First-principles data

At the B2GP-PLYP-D3(BJ)//ωB97X-D3(BJ) level, gaseous GeMe3(OtBu) (name: (tert-butoxy)trimethylgermane) (remark: not checked against measurements) shows a vertical ionization energy of 9.20 eV and an adiabatic ionization energy of 8.67 eV.
At the PBEsol ΔSCF on r2SCAN+rVV10 geometries level, a C atom (bonded to 2 C and N) of intact adsorbed aniline on clean Si(100)-p(2×2) with buckled dimers (coverage 0.85 per nm²) (remark: less sure, as electrons probably drifted into a level that the hole pulls down) shows a core-level C 1s binding energy (from the vacuum level of the adsorbate-free surface, calibrated to one measured line) of 290.87 eV.
According to HISS, a Si dangling bond bonded to two C atoms and one N atom near the interface between nitrided SiO2 and 4H-SiC(11-20) (0.6 Å into the 4H-SiC from interface 1, total charge 0, reaction: Si-H + HCl → Si-Cl + H2) (remark: one path at one site in one model; not checked against measurements) has an energy of the initial state relative to the neutral passivated site alone and HCl in the gas of 1.46 eV, an energy of the transition state relative to the neutral passivated site alone and HCl in the gas of 2.32 eV, an energy of the final state relative to the neutral passivated site alone and HCl in the gas of 0.48 eV and a reaction energy from separated reactants to separated products of -0.47 eV.
According to DD-PBE0 on HSE06 geometries, a substitutional Al impurity at the Si site (AlSi) in low quartz (SiO2) (charge +1, spin 1, about C2 symmetry, nucleus: Si with 4 O at 1.60 to 1.63 Å, 3.87 Å from the atom with the most spin, mean of 2 alike) (remark: HSE06, which gave the structure, may spread the hole too far) has a net spin on the atom (in its Voronoi cell) of 0.000 electrons.